First-principles data

Task: estimate the rev-vdW-DF2 result for the reaction H2O* → OH* + H* on Mo(110) precovered with 8.0 O per nm² (1.12 nm² cell) (remark: this method missed its lab check on clean surfaces' barriers; the barrier may be too high, as the path starts above the reactants' lowest state; any barrier to entering the layer is left out).
Answer: ETS − E(gas-phase reactant) -0.03 eV

Q: What does rev-vdW-DF2 give for the reaction Ru(dmpd)2* → Ru(CH3C(CH)CHC(CH2)CH3)(dmpd)* + H* on Ru(0001) precovered with 3.8 NH per nm² (1.59 nm² cell, dmpd: 2,4-dimethylpentadienyl) (remark: this method missed its lab check on clean surfaces' barriers; the barrier may be too low, as DFT didn't follow the whole path; any barrier to entering the layer is left out)?
A: The ETS − E(gas-phase reactant) is -0.15 eV.